First-principles data

We ran DFT (PBEsol) on F₅GeK₂NaO (No. 107) (under biaxial strain of +0.75% in the (110) plane) and found that its volume is 14.2 Å³ per atom. We ran DFT (r2SCAN) on Ba₄Hf₃O₁₀ (No. 139) and found that its mean electron mass is 0.51 electron masses. When BiNa₂S₂ScSe₂ (No. 10) (under biaxial strain of +1.5% in the (001) plane) is calculated with hybrid DFT (HSE06), the lattice constant a is 7.063 Å, the lattice constant b is 4.039 Å, the lattice constant c is 7.164 Å, the density is 4.509 g/cm³, the mean distance to the nearest neighbour is 2.770 Å and the shortest distance from Se to its first shell of neighbours is 2.760 Å. When Al₂CaS₄ (No. 87) is calculated with RPA@r2SCAN, the energy of formation is -1.69 eV per atom. When SSe₃Zn₄ (No. 38) (uniaxial strain ∥ [010]: -0.5%) is calculated with hybrid DFT (HSE06), the computed smallest direct gap is 2.544 eV. When CoNi4Ag3 (Cmmm) is calculated with EAM (force field), the volume is 13.7 Å³ per atom. When Cs₃K₃P₂ (No. 166) is calculated with SG4, the energy of formation is 0.02 eV per atom. When BaCaCdP₂ (No. 36) is calculated with hybrid DFT (HSE06), the computed band gap is 1.56 eV. We ran SevenNet-0 (machine-learned potential) on Ga5AlN3As3 (P3m1) and found that its bulk modulus is 57 GPa. When Ge₅NiRu₄ (No. 12) is calculated with hybrid DFT (HSE06), the volume is 13.4 Å³ per atom. When Cd₅MgS₆ (No. 21) is calculated with BEEF-vdW, the energy of formation is -0.83 eV per atom. We ran SevenNet-0 (machine-learned potential) on AsSeSm (No. 129) (under biaxial strain of -1.2% in the (001) plane) and found that its energy relative to the unstrained cell is 3.295 meV/atom and its mean in-plane stress, positive in tension is -1.879 GPa.